We ran MACE-MPA-0 (machine-learned potential) on Ca3SeTe2 (No. 164) and found that its atomic volume is 30.6 A^3/atom.